- α-Al₂O₃ (0001) (hydroxylated, bridging OH: 15.3 nm⁻²), C atom (bonded to 3 H and N; one of 4 alike) of intact adsorbed Zr(NEtMe)4, at a coverage of 0.73/nm²: r²SCAN ΔSCF on r²SCAN+rVV10 geometries (remark: not checked against measurements) C 1s core-level shift (CLS) referenced to C bonded to 3 H and N in a free Zr(NMeEt)4 molecule -1.18 eV, initial-state part of the C 1s shift (relative to C bonded to 3 H and N in gaseous Zr(NEtMe)4) -0.33 eV, final-state (screening) part of the C 1s shift (relative to C bonded to 3 H and N in gaseous Zr(NEtMe)4) -0.85 eV
- aluminum cluster containing 3 atoms, supported on copper(100), lowest-energy structure found, unreacted with the surface: r²SCAN+rVV10 (remark: this method missed its lab check) energy gain per atom on clustering of isolated adatoms (positive if clustering is favourable) 0.14 eV, detachment energy of one atom to an isolated adatom 0.26 eV, energy per metal atom referenced to the bulk phase of the metal -0.18 eV, cohesive energy per atom of the adsorbed cluster, including its bonding to the surface, vs. free atoms (positive = bound) 3.92 eV
- the gas-phase dissociation CHF2Br → CF2Br + H: PBE0-D3(BJ)//ωB97X-D3(BJ) (remark: not checked against measurements) bond dissociation energy at 0 K 4.08 eV
- the gas-phase reaction Ir(Me-amd)3 + H2O → Ir(OH)(Me-amd)2 + HMe-amd, Me-amd: N,N'-dimethylacetamidinato: ωB97M(2)//PBE0-D3(BJ) (remark: not checked against measurements) ΔH_rxn at 298 K 120.7 kJ/mol
- gaseous VCl3(SH), name: trichloro(sulfanyl)vanadium: ωB97M-V//ωB97X-D3(BJ) vanadium 3d content of the orbital vacated by vertical electron removal 73 %, chlorine 3p content of the orbital vacated by vertical electron removal 21 %, rms radius of the orbital vacated by ionization without geometry relaxation 1.4 angstrom
- underdense amorphous InGaZnO₄ of density 5.53 g/cm³, O atom (bonded to 1 In, 1 Ga and 2 Zn at 1.91 to 2.24 Å), no defects, quench #2: HSE06 on r²SCAN geometries (remark: such values missed their lab check; a learned potential made the glass) C_Q (e²qQ/h) of ¹⁷O -2.02 MHz
- gaseous PtOBr2, name: dibromooxoplatinum: ωB97X-D3(BJ) (remark: a ground state's spin is unsure) distance between Pt and O 1.719 angstrom, centre-to-ligand Pt–Br distance 2.358 angstrom, angle between two Pt–Br bonds 146 degrees, Br–Pt–O angle 107 degrees
- gas-phase dissociation SiH3(iBu) → SiH3 + iBu: ωB97M-V//ωB97X-D3(BJ) (remark: not checked against measurements) bond dissociation energy at 0 K 3.66 eV
- zinc blende ZnSe (F4̄3m), silver at the zinc position, best-case growth conditions for incorporation, μ_Ag = -0.18 eV and μ_Zn = -1.66 eV with the elemental standard states as zero: r²SCAN with HSE06 band edges (remark: not checked against measurements) formation energy at the VBM for charge state -1 1.52 eV, E_form (E_F at midgap) 0.31 eV
- elementary step SiCl₂N(CH₃)₂* → SiClN(CH₃)₂* + Cl* at the Co/Si-terminated (100) surface of CoSi: harmonic transition-state theory on rev-vdW-DF2 (remark: this method missed its lab check on barriers) base-10 logarithm of the forward reaction rate constant in s⁻¹ at 200 °C 6.5, base-10 logarithm of the forward reaction rate constant in s⁻¹ at 300 °C 7.7, base-10 logarithm of the forward reaction rate constant in s⁻¹ at 400 °C 8.4, log₁₀(k_−1/s⁻¹), reverse step, per site with θ = 1 for each reacting adsorbate, T = 300 °C 9.4
- gaseous Mo(CNMe), name: (methyl isocyanide)molybdenum: ωB97M-V//ωB97X-D3(BJ) (remark: not checked against measurements; a ground state's spin is unsure; spin-contaminated) vertical electron affinity EA_v 0.78 eV, electron affinity (adiabatic) 0.83 eV
- monoclinic ZrO2 (P21/c), N on O's site next to Nb on Zr's site, charge 0, at a 4-fold site of O, C1 symmetry: HSE06 at r²SCAN's lattice N–Nb bond length at the defect 1.936 angstrom
- reaction MoO2(acac)2* → MoO2(acac)* + acac* on Mo(321), acac: acetylacetonate: harmonic transition-state theory on rev-vdW-DF2 (remark: this method missed its lab check on barriers; the barrier may be far too high, as the path may not begin at the reactant's lowest pose; the saddle is mainly another motion than the bond's breaking) base-10 logarithm of the forward reaction rate constant in s⁻¹ at 200 °C -1.8, base-10 logarithm of the forward reaction rate constant in s⁻¹ at 300 °C 0.7, base-10 logarithm of the forward reaction rate constant in s⁻¹ at 400 °C 2.5, log₁₀(k_−1/s⁻¹), reverse step, per site with θ = 1 for each reacting adsorbate, T = 300 °C -18.7, log10 of the fraction of gas-phase collisions with the surface that lead to reaction at 300 °C 0.0
- hydroxylated anatase TiO2(001), with 4.7 terminal OH per nm², C atom (in C6H19N2Si, which has no bond to the surface; bonded to 3 H and Si; C-Si 1.86 Å) of reacted SiMe2(NMe2)2 (turned into C6H19N2Si (with H from the slab, with no bond to the surface)), coverage 0.78 per nm²: HSE06 ΔSCF on r²SCAN+rVV10 geometries (remark: not checked against measurements; the real surface's full reconstruction is left out; other products may be lower) C 1s XPS chemical shift vs. C bonded to 3 H and one Si in gas-phase BDMADMS 1.49 eV
- gaseous CrOF2, name: difluorooxochromium: ωB97M-V//ωB97X-D3(BJ) O 2p character of the excess-electron orbital in the relaxed anion 46 %, Cr 3d character of the excess-electron orbital in the relaxed anion 44 %, added-electron orbital character not attributable to occupied free-atom shells (geometry-optimized anion) 6 %, RMS radius of the excess-electron orbital in the relaxed anion 1.3 angstrom
- I⁻ + Mn channel in DEA to gaseous MnI: CCSD(T)//ωB97X-D3(BJ) (remark: not checked against measurements) 0 K thermochemical limit for the reaction -0.79 eV